DFT results

## Pd4Au3Sb2 (C2/m)
DFT (r2SCAN) results
reflectance at 450 nm: 51 %
reflectance at 550 nm: 56 %
reflectance at 633 nm: 59 %
reflectance at 650 nm: 60 %

## rhombohedral Rb3Y3PuO8 (R-3m)
r²SCAN+U results
enthalpy of formation: -3.11 eV/atom

## Sr2Nb2O7 (Cmcm)
r²SCAN shifted to the HSE06 gap results
n_∞: 2.08
ε_inf: 4.32
refractive index n (λ = 589 nm): 2.14
zero-frequency electronic birefringence Δn(0): 0.062
optical birefringence at 589 nm: 0.068
Abbe number: 25
measured: Sr2Nb2O7 (Cmc21): refractive index 2.17 (at 589 nm, greatest principal value)

## orthorhombic La3Pt4Sn4 (Immm)
DFT (r2SCAN) results
interband ε_2 averaged over 800–2500 nm: 30

## triclinic CdSb2H4F16 (P-1)
r²SCAN+rVV10 results
effective mass of holes in a direction inclined at 22° to [1−10]: 4.6 m_e
effective mass of holes at 18° to the ab-plane normal: 9.2 m_e
effective mass of holes in a direction inclined at 21° to [110]: 29 m_e

## BaMgGa (P4/nmm)
DFT (r2SCAN) results
enthalpy of formation: -0.37 eV/atom

## monoclinic BiCrBO5 (C2/c)
r²SCAN+U results
per-atom electron population of the occupied B(2p) states: 1.0
B 2p-band center vs. E_F (occupied states): -6.00 eV
per-atom electron population of the occupied O(2p) states: 4.9
O 2p-band center vs. E_F (occupied states): -3.96 eV

## Na2Sr7Al6F34 (C2/m)
DFT (r2SCAN) results
elastic stiffness constant C46: -1.1 GPa

## orthorhombic KZnNpSe3 (Cmcm)
r²SCAN+rVV10 results
NN Zn–Se separation: 2.42 Å
NN Np–Se separation: 2.93 Å
NN K–Se separation: 3.32 Å

## monoclinic Bi4HgS7 (Cm)
r²SCAN+rVV10 results
E_hull: 24 meV per atom
cohesive energy: 3.11 eV/atom
density: 6.89 g/cm³
energy of formation including the spin-orbit interaction: -0.297 eV/atom

## orthorhombic TlRa2Ca3Cu4O11 (Pmm2)
DFT (r2SCAN) results
density of states at the Fermi level with spin-orbit coupling: 0.19 per eV per atom

## orthorhombic Zr3TiIn2 (Cmmm)
DFT (r2SCAN) results
calculated VBM–CBM gap: 0.00 eV